Simulation summary

substitutional Al_Hf in an a-HfO<sub>2</sub>/a-SiO<sub>2</sub> stack between TiN(001) electrodes with an O excess of 1.7 nm⁻², 5.8 Å from the electrode's outer plane at interface 1 (with the amorphous HfO2), in the amorphous HfO2, at a site bonded to 7 O, 8.6×10¹³ per cm² by r²SCAN (remark: one site in one model) => charge state at the electrode Fermi level -1 e, electrons donated by the defect to the electrode (Bader) -0.41, Bader partial charge of Al 2.57 e, nearest-neighbour distance of the Al atom (Al–O) 1.770 Å
substitutional C at the O site in an amorphous HfO<sub>2</sub> stack between TiN(001) electrodes, within the amorphous HfO<sub>2</sub> layer, d = 8.3 Å from the electrode's outermost plane, interface 1, 3 Hf neighbours, 8.6×10¹³ cm^-2 by r²SCAN (remark: one site in one model) => charge state at the electrode Fermi level -2 e, electrons donated by the defect to the electrode (Bader) -0.89, Bader partial charge of C -1.93 e, nearest-neighbour distance of the C atom (C–Hf) 2.090 Å